formula; case; theory; remark; result
adsorbed SiH3 on Rh(211); -; rev-vdW-DF2; "this method missed its lab check; a bond is so stretched that an adsorbate may be little more than its pieces; some starts fell apart, so it may be short-lived"; formation energy ΔE_f with respect to gaseous SiH4 and H2 -2.49 eV
gas-phase dissociative ionization e⁻ + Al(MeCp)Me2 → AlMe2⁺ + MeCp + 2 e⁻; -; r2SCAN-D4//ωB97X-D3(BJ); not checked against measurements; thermochemical threshold E_th(0 K) 9.42 eV
carbon-doped oxide (SiCOH) with one CH3 for every three Si (amorphous Si30C10O55H30 model); one CO2 molecule, most favorable site in one cell, center to nearest glass atom 2.47 Å before insertion, shortest contact after insertion 2.62 Å for C–H; rev-vdW-DF2 on r2SCAN+rVV10 geometries; "not checked against measurements; the glass is a bond-switching model"; solution energy E_sol (gas-phase reference, negative = bound) -0.32 eV
H interstitial at the SiO2/Si0.75Ge0.25(110) interface (Si0.75Ge0.25 strained to Si); distance to interface 2 = 5.2 Å, in a-SiO2, CN(O) = 1 at q = +1, CN(Si) = 1 at q = -1; DFT-HSE06; "one site in one model; one charge is only metastable; this method missed its lab check"; "E_t − E_v (+1/-1), a-SiO2 4.80 eV; trap depth below the conduction band of amorphous SiO2, +1/-1 transition 2.67 eV"